{"formula": "amorphous InGaZnO4 (cooled at 270 K/ps)", "case": "O atom (bonded to 2 Ga and 1 Zn; 3.16 Å from the defect) at an O vacancy (charge 0; the missing O was bonded to 1 In and 3 Zn; nearest metals In at 1.4 Å, Zn at 1.7 Å, Zn at 2.1 Å, Zn at 2.4 Å and Ga at 3.7 Å)", "xc": "HSE06 on r2SCAN geometries", "remark": "such values missed their lab check; a learned potential made the glass; the sign means little, as η is near 1", "oxygen-17 quadrupolar coupling C_Q [MHz]": -2.56}